Ni3Si [Pm-3m], solute Bi atoms, chemical potentials bounded by the elemental phases or spontaneous vacancy formation, competing compounds not considered by PBEsol on r2SCAN geometries (remark: the same calculation in r2SCAN missed its lab check; this route is in doubt) -> equilibrium Ea for Ni-vacancy-assisted diffusion from the ground-state site, Ni-rich 5.09 eV, activation energy for Ni-vacancy-mediated diffusion at equilibrium under Si-rich conditions, referenced to the most stable site 1.58 eV